Computed values

monoclinic HfO2 in P21/c, Sc on Hf's site next to Y on Hf's site, charge -1, spin 1/2, about C1 symmetry, nucleus: Hf with 7 O at 2.03 to 2.22 Å, 2.22 Å from the atom with the most spin / HSE06 (remark: this charge is never the stable one; the isotropic part lacks core polarization) / isotropic ¹⁷⁷Hf hyperfine coupling a: -14.7 MHz / axial ¹⁷⁷Hf hyperfine coupling b (A∥ = a + 2b): -0.67 MHz
zircon-type hafnium(IV) silicate, substitutional nitrogen on the oxygen site adjacent to substitutional nitrogen on the oxygen site (N_O–N_O), charge -1, spin 1/2, about C1 symmetry, nucleus: Hf with 7 O at 2.10 to 2.34 Å and 1 N at 2.19 Å, 4.74 Å from the atom with the most spin / PBEsol on HSE06 geometries (remark: this charge is never the stable one; the isotropic part lacks core polarization) / isotropic ¹⁷⁷Hf hyperfine coupling a: 18.7 MHz / axial ¹⁷⁷Hf hyperfine coupling b (A∥ = a + 2b): 2.56 MHz
hafnium zirconate in Pc, oxygen vacancy adjacent to substitutional tungsten on the hafnium site (V_O–W_Hf), polar orthorhombic phase, Hf and Zr in alternate (001) planes, charge 0, spin 1, on the O site with 2 Hf and 2 Zr at a mean 2.19 Å, about C1 symmetry, nucleus: Hf with 6 O at 2.01 to 2.22 Å, 3.52 Å from the atom with the most spin / r2SCAN on HSE06 geometries (remark: hardly checked against measurements for such a metal; the isotropic part lacks core polarization) / isotropic ¹⁷⁷Hf hyperfine coupling a: -7.75 MHz / axial ¹⁷⁷Hf hyperfine coupling b (A∥ = a + 2b): -0.55 MHz